Computed values

yttrium tantalum oxide YTa3O6 (space group P-62m, hexagonal), start: r²SCAN, carriers: both by G₀W₀@r2SCAN => one-shot GW effective mass of holes in the heaviest direction 1.04 m_e, assured hole DOS mass mdh from single-shot GW 0.75 m_e, p-type Fermi surface complexity factor Nv*K* from G0W0 1.0, assured G₀W₀ valence-band complexity factor 1.0